Computed values

Calculations on F at the Σ17 (410)[001] symmetric tilt grain boundary in fcc Cu (substituting for Cu, 3.79 solute atoms per nm²) with r²SCAN (remark: the solute changed the boundary's structure) yield a smallest distance between an fluorine atom and any copper atom of 2.12 Å, a QTAIM (Bader) atomic charge of the F solute of -0.77 e and a grain boundary expansion relative to the clean boundary, measured along the boundary normal of -0.07 Å.